DFT results

Within PBEsol, Sn4SiGe3 (P3m1) (+1.5% biaxial strain in the (0001) plane) is found to have a strain component in the direction normal to (0001) of -0.820 %. kalsilite AlKSiO4 (P31c, No. 159) (biaxial ε∥ = -1%, (0001) plane) was studied in PBEsol, where its strain component in the direction normal to (0001) equals 0.320 %.